Formula & Symmetry & Method & Shear elastic modulus [GPa] & Young's modulus of elasticity [GPa] & measured \\
\hline
CdTi₂O₅ & Cmcm, #63 & r²SCAN & 67 & 179 & - \\
Li2MgHf6Zr3N12 & P-3m1 & r²SCAN & 186 & 447 & - \\
PdBi₂ & I4/mcm, #140 & r²SCAN & 16 & 46 & - \\
PbW₂Re₂O₁₂ & Fmmm, #69 & r²SCAN & 123 & 315 & - \\
KDy₂CuO₄ & P6₃/mmc, #194 & r2SCAN+U & 41 & 109 & - \\
Bi2CrRhO6 & R3 & r2SCAN+U & 64 & 168 & - \\
Mg5Al14Si5P24 & P1 & PBEsol & 39 & 100 & - \\
Li₃PtGe₃ & P4̄m2, #115 & PBEsol & 33 & 86 & - \\
A7 P & R3̄m, #166 & r2SCAN+D4 & 73 & 161 & P (white, I-43m): shear modulus = 1.77 GPa, Young's modulus = 4.61 GPa \\
ScNbTe₃ & R3m, #160 & PBEsol & 16 & 40 & - \\
FeInF₅ & C2/c, #15 & r2SCAN+U & 33 & 90 & - \\
MgCoMnF₆ & P4₂nm, #102 & r2SCAN+U & 37 & 99 & - \\
Ca₃Rh₅In & P3̄m1, #164 & r²SCAN & 49 & 129 & - \\
NbSI₂ & C2, #5 & r2SCAN+D4 & 15 & 36 & - \\
ZnGaO(BO₃) & Pnma, #62 & r²SCAN & 68 & 182 & - \\
Rb2WO3(TeO3) & P-43m & r²SCAN & 18 & 47 & - \\
ordered Sn₀.₅Ge₀.₅Te & R3m, #160 & r2SCAN+rVV10 & 24 & 58 & - \\
ZnBeS2 & R3m & r²SCAN & 47 & 119 & - \\
HfTi2TaN4 & I4/mmm & r²SCAN & 180 & 452 & - \\
Y₅As₄Se & I4/m, #87 & r²SCAN & 58 & 140 & - \\
Li₂CuPO₄ & Pmn2₁, #31 & r2SCAN+U & 42 & 108 & - \\
TlAlGe₂O₆ & I4₁/a, #88 & r²SCAN & 20 & 52 & - \\
Sc2MgTiB4N2 & R-3m & r²SCAN & 169 & 393 & - \\
GaSb & Pbam, #55 & r2SCAN+rVV10 & 30 & 74 & GaSb (F-43m): shear modulus = 34 GPa (polycrystal, 298 K), Young's modulus = 85 GPa (polycrystal, 298 K) \\
Be2Mn2Al3Rh5Se16 & P2/m & r²SCAN & 41 & 106 & - \\
CaSn4Te5 & P4/mmm & r2SCAN+rVV10 & 28 & 70 & - \\
HfTa4C4 & I4/m & r²SCAN & 159 & 396 & - \\
LuVRh₂SbAs & P4̄m2, #115 & r²SCAN & 60 & 159 & - \\
La2MgHfO6 & P21/c & r²SCAN & 80 & 205 & - \\
ordered In₀.₇₅Al₀.₂₅P & I4̄2m, #121 & r²SCAN & 38 & 97 & - \\
Mg₂FeH₆ & Fm3̄m, #225 & r²SCAN & 68 & 162 & - \\
Zn₄Hf₃O₁₀ & Pmn2₁, #31 & r²SCAN & 63 & 170 & - \\